First-principles data

When Al substituting for Si (next to 3 Li and 4 Si) in Li2ZnSi3 [Cm] (1 in 12) is calculated with DFT-PBE, the N(E) within ~0.4 eV of EF is 0.153 states/eV per atom.
We ran DFT-PBEsol on a neutral Pt vacancy in Pt [Fm-3m] (27-atom cell) and found that its N(E) within ~0.4 eV of EF is 1.432 states/eV per atom.
When a neutral missing arsenic atom in barium manganese arsenide (BaMn2As2) [I4/mmm] (25-atom cell) is calculated with DFT-PBEsol, the N(E) within ~0.4 eV of EF is 0.504 states/eV per atom, the total magnetization of the cell is 0.006 μB and the highest spin moment of any atom is 3.283 μB.
When MnP-type platinum monosilicide is calculated with DFT-PBEsol, the N(E) within ~0.4 eV of EF is 0.259 states/eV per atom.
When Cu [Fm-3m] is calculated with LAK, the N(E) within ~0.4 eV of EF is 0.307 states/eV per atom.
When a neutral missing hafnium atom (site 1 of 2) in NbTi2Hf2N5 [Imm2] (50-atom cell) is calculated with DFT-PBEsol, the N(E) within ~0.4 eV of EF is 0.382 states/eV per atom.
When an aluminum atom occupying a nickel lattice site (site 2 of 3) in Ni3Co4VSi4 [Pm] (1 in 6) is calculated with DFT-PBEsol, the N(E) within ~0.4 eV of EF is 0.751 states/eV per atom.
We ran DFT-r2SCAN on LuNi4P2 [P42/mnm] and found that its N(E) within ~0.4 eV of EF is 0.648 states/eV per atom.
We ran DFT-PBE on MoWC [P21212] and found that its N(E) within ~0.4 eV of EF is 0.524 states/eV per atom.
We ran MS2 on Ag3Ga [R-3m] and found that its N(E) within ~0.4 eV of EF is 0.324 states/eV per atom.
When a chlorine atom occupying a selenium lattice site (site 1 of 4) in MoW2NbSe8 [Pmm2] (1 in 16) is calculated with GFN1-xTB (tight binding), the N(E) within ~0.4 eV of EF is 0.539 states/eV per atom.
We ran DFT-PBEsol on a cadmium atom occupying a mercury lattice site in potarite (HgPd) (1 in 16) and found that its N(E) within ~0.4 eV of EF is 0.296 states/eV per atom.